Crystal  Symmetry  Case  Functional  Remark  Result
bare wurtzite ZnO(10-10)  -  recoil ejection of O from the surface, outermost surface O, 3-fold coordinated to Zn, one run after a 7.07 eV kick straight out along the normal, lateral cell area 1.34 nm², 0 K  r2SCAN molecular dynamics  -  force pulling the O back (at 82.11 fs) 0.21 eV/Å
beta-Ga2O3  C2/m  Ga-site W (W_Ga), Ga sublattice position coordinated by 6 O atoms, mean separation 2.00 Å, total spin magnetization 0 μB (charge state +3), 1 μB (charge state +2)  HSE06  such barriers missed their lab check, and real ones can be far lower  Marcus capture barrier (electron capture at charge +3) 0.29 eV
symmetric Σ33 [1-10] (225) tilt GB of fcc-Al  -  -  RPBE  the same calculation in r2SCAN missed its lab check; a lower structure may exist; may depend on the cell's size  grain boundary energy 0.322 J/m²
a-GaZnO (Ga:Zn = 5:1)  -  O atom (bonded to 3 Ga at 1.84 to 1.88 Å), defect-free quenched configuration #2  LAK on r2SCAN geometries  such values missed their lab check; a learned potential made the glass  quadrupole coupling C_Q of ¹⁷O 4.73 MHz
non-polar orthorhombic (Pbcn) HfO2 with Sr on 6.25% of the cation sites and compensating vacancies on 3.12% of the O sites, with the dopants filling adjacent cation planes in turn, normal to the polar phase's b axis  -  relaxed lattice, Hf30Sr2O62 simulation cell  r2SCAN  not checked against measurements  shortest edge of the pseudocubic cell 4.954 Å; middle edge of the pseudocubic cell 5.246 Å; longest edge of the pseudocubic cell 5.713 Å
GaN (gallium nitride)  -  Ga-site Re (Re_Ga)  DD-RSH-CAM  spin-orbit coupling matters here, and is left out; less sure for a partly filled d or f shell  transition level above valence band (+1/0) 3.23 eV; transition level below conduction band (+1/0) 0.40 eV
mixed H/Br-terminated Si(111), made from the one-H-per-top-Si-atom surface by replacing 7.8 H per nm² with Br  -  removal of one surface atom as SiBr2(g), 1.15 nm² slab cell  RPBE//r2SCAN+rVV10  not checked against measurements; an upper bound  removal energy (at the easiest site found, with any ligands taken from the surface) 3.74 eV
polar orthorhombic ZrO2 with Ge substituting for 6.25% of the cations  -  Zr30Ge2O64 SQS (one configuration), (111) film strained biaxially by +1%, collective polarization reversal with role reversal of polar and spacer layers  LDA  not checked against measurements  switching barrier 14.0 meV per formula unit; energy of the reversed state relative to the start, with the dopants left in place 0.0 meV per formula unit; spontaneous polarization (half the charge switched along c) 45.1 μC/cm²
Al at the Σ11 (113)[1-10] symmetric tilt grain boundary in fcc Cu  -  one solute atom per 0.85 nm²  PBEsol  only its sign in r2SCAN was checked against measurements  Rice-Wang change in the work of separation per solute atom (negative if embrittling) (solute left where the cleavage finds it) 0.01 eV
layered hexagonal Al0.75Sc0.25N with Zr donors on 12.5% of the cation sublattice and compensating metal-site vacancies on 4.17% of it, flat layers imposed  -  zero stress, one Al28Sc12Zr6N48 special quasirandom structure (SQS)  r2SCAN+rVV10  -  mean Bader charge of Al 2.51 e; mean Bader charge of Zr 2.31 e; mean Bader charge of Sc 1.89 e; mean Bader charge of N -2.22 e
bare TiN(100)  -  C atom (bonded to 3 H and Si; one of 3 alike) of intact adsorbed SiMe3(NMe2), coverage 0.86 per nm²  RPBE ΔSCF on r2SCAN+rVV10 geometries  not checked against measurements; the hole is probably overscreened in this small cell  core-level C 1s binding-energy shift (relative to C bonded to 3 H and Si in gaseous SiMe3(NMe2), after adding the adsorbate-free surface's work function) -1.44 eV
an isolated pair of neutral Nb and Ta atoms  -  lowest electronic state found, spin-unrestricted  scalar-relativistic r2SCAN  -  expectation value of S² (0.35 Å apart) 2.01; expectation value of S² (0.4 Å apart) 2.02; expectation value of S² (0.45 Å apart) 0.00; expectation value of S² (0.5 Å apart) 0.00; expectation value of S² (0.6 Å apart) 0.00; expectation value of S² (0.7 Å apart) 0.00
surface reaction NH3_ads → NH2_ads + H_ads on single-crystal Mo(110)  -  -  RPBE//rev-vdW-DF2  -  activation barrier from the adsorbed reactant 0.92 eV; energy of the transition state relative to the gas-phase reactant 0.26 eV
free-standing rutile (P42/mnm) GeO2(110) slab with 4 cation layers  -  2×1 lateral supercell (A = 36 Å²), top and bottom surfaces each carrying 1 H2O  r2SCAN+rVV10  not checked against measurements  mean bond length of O bound to 2 cations (at the surface) 1.80 Å; mean Bader charge of O bound to 2 cations (at the surface) -1.23 e; mean bond length of O bound to 3 cations (at the surface) 1.90 Å; mean Bader charge of O bound to 3 cations (at the surface) -1.28 e; mean bond length of OH bound to 1 cation (at the surface) 1.83 Å; mean Bader charge of OH bound to 1 cation (at the surface) -0.64 e
gaseous CoF4  -  name: cobalt tetrafluoride  B2GP-PLYP-D3(BJ)//ωB97X-D3(BJ)  not checked against measurements  vertical ionization energy 15.10 eV; vertical electron affinity 5.12 eV; adiabatic electron affinity 5.53 eV; anion vertical detachment energy 5.97 eV
gaseous Zn(OMe)  -  name: methoxozinc  B2GP-PLYP-D3(BJ)//ωB97X-D3(BJ)  not checked against measurements  vertical ionization energy 8.42 eV; vertical electron affinity 1.44 eV; adiabatic electron affinity 1.62 eV; anion vertical detachment energy 1.82 eV
β-ZrF4 (-111) surface  -  reaction Zr(OCH3)* + F* + Si(CH3)3(OCH3)(g) → Zr(OCH3)2* + SiF(CH3)3(g) at a top Zr atom (originally bonded to 6 F), 1.80 nm² slab cell  HSE06-D3(BJ)//r2SCAN+rVV10  not checked against measurements  reaction energy of the ligand's uptake -0.20 eV
amorphous InGaZnO4  -  O atom (bonded to 2 In and 1 Ga; 2.61 Å from the defect) at interstitial H (charge +1; as a hydroxyl; nearest metals Ga at 2.5 Å, In at 2.6 Å, In at 2.8 Å, Zn at 2.8 Å and Ga at 2.8 Å)  LAK on r2SCAN geometries  such values missed their lab check; a learned potential made the glass  quadrupole coupling C_Q of ¹⁷O 4.81 MHz
PtAl intermetallic  P213  freestanding (100) thin film (t = 2.19 nm), 18-atomic-layer slab, Al/Pt termination on both sides, each cleaved 0.92 Å above the next Al/Pt layer, in-plane current along the less conductive <100> direction at 300 K  RPBE on rescaled r2SCAN geometries  not checked against measurements  ballistic conductance per width (Fermi level shifted by -0.2 eV) 8.33 G₀/nm; ballistic conductance per width (Fermi level shifted by -0.1 eV) 7.25 G₀/nm; ballistic conductance per width (Fermi level shifted by +0.1 eV) 5.45 G₀/nm; ballistic conductance per width (Fermi level shifted by +0.2 eV) 6.68 G₀/nm
RP-type layered perovskite Sr5Ti4O13  -  (001) film clamped to the lattice of SrRuO3, space group Ccc2  r2SCAN+rVV10  not checked against measurements; its symmetry isn't settled  mean bond length of Sr 2.718 Å; shortest bond of Sr 2.471 Å; effective coordination number of Sr 10.6; largest displacement of Sr from its ideal site 0.03 Å; mean bond length of Ti 1.953 Å; shortest bond of Ti 1.930 Å
HfO2  P21/c  baddeleyite structure, axes a < b < c, β = 100°, in shear on (110) along [001], other stresses relaxed  r2SCAN  -  strain normal to the plane (at 1.4% shear strain) 0.0 %; strain normal to the plane (at 3.5% shear strain) 0.1 %; strain normal to the plane (at 7% shear strain) 0.2 %; strain normal to the plane (at 10.5% shear strain) 0.4 %; strain normal to the plane (at 12.2% shear strain) 0.5 %; strain normal to the plane (at 13.1% shear strain) 0.6 %
SiBrI2* → SiBrI* + I* on the Si-terminated Mo3Si(110) surface  -  -  optB88-vdW//rev-vdW-DF2  the same calculation in rev-vdW-DF2 missed its lab check  activation barrier from the adsorbed reactant 0.18 eV
BaGe3 (barium germanide)  P63/mmc  r2SCAN-optimized geometry  HSE06 + Boltzmann transport with a constant mean free path  the same calculation in r2SCAN missed its lab check; so anisotropic that a polycrystal's value can lie far from the mean  ordinary weak-field Hall coefficient at 295 K (negative if electron-like) (field along a) -2.09 ×10⁻¹⁰ m³/C; ordinary weak-field Hall coefficient at 295 K (negative if electron-like) (field along c) -26.7 ×10⁻¹⁰ m³/C; ordinary weak-field Hall coefficient at 295 K (negative if electron-like) (averaged over directions) -10.3 ×10⁻¹⁰ m³/C
β-phase Ga2O3 (C2/m) doped on Ga sites to Al/(Al + Ga) = 2.5 at.% (9.5×10²⁰ Al atoms/cm³)  -  neutral impurity under periodic boundary conditions, site surrounded by 6 O, site-symmetry group m (Cs), cell held at the undoped r2SCAN lattice, without spin-orbit coupling  HSE06 on r2SCAN geometries  not checked against measurements  calculated band gap of the undoped host 4.151 eV